## orthorhombic RbK2LiH4 (Cmcm, No. 63)
r²SCAN results
conduction-band effective mass: 0.74 m0

## BaPtGeSi2 (I4mm)
r²SCAN results
optical dielectric constant (real part, 633 nm): 2.3
imaginary dielectric function ε_2(633 nm): 12

## orthorhombic Rb2ZrSe3 (Cmcm, No. 63)
r²SCAN+rVV10 results
electron effective mass along c: 0.27 m0
electron effective mass m_e* along the a direction: 2.8 m0
electron effective mass along the b axis: 7.2 m0

## VMnIr6 (P-6m2)
r²SCAN results
DOS at E_F with SOC: 0.65 per eV per atom
SOC-corrected cohesive energy: 6.15 eV/atom